DFT results

## α-cristobalite SiO2(101) with a single-silanol density of 4.9 nm⁻², band of the O-H stretch of hydrogen-bonded OH bonded to Si (one mode per cell) at the reacting site before the step O-Ru(C5H5)* + H2O → O-Ru(OH)* + CpH (earlier: RuCp2 binds at O-H and loses Cp as CpH), cell area 1.6 nm²
DFT-PBEsol results
remark: not checked against measurements
IR intensity per cell with the field normal to the surface: 30 km/mol